optB88-vdW predicts that ordered Cd0.75Zn0.25Te0.75Se0.25 [Cm, No. 8] (remark: doubtful: it includes the strain energy of another functional's geometry) has an energy of mixing from Cd3ZnTe4 and Cd3ZnSe4 in the I-42m structure of 6.720 meV/atom.